NaLuO2 [P63/mmc], -1% uniaxial strain along [1-100] by PBEsol => energy relative to the unstrained cell 0.930 meV/atom, uniaxial stress, positive in tension -2.268 GPa
TiGeO4 [I-4m2], -1.2% biaxial strain in the (001) plane by rigid-ion Morse (force field) => energy relative to the unstrained cell 3.375 meV/atom, mean in-plane stress, positive in tension -4.190 GPa
Li2HfCl6 [R-3], -3% uniaxial strain along [11-20], other dimensions held by PET-OMat-S+D3(BJ) (machine-learned potential) => energy relative to the unstrained cell 3.286 meV/atom, uniaxial stress, positive in tension -1.661 GPa
Nb5Mo [Cmmm], -3.6% uniaxial strain along [010] by MACE-MPA-0 (machine-learned potential) => energy relative to the unstrained cell 3.239 meV/atom, uniaxial stress, positive in tension -2.291 GPa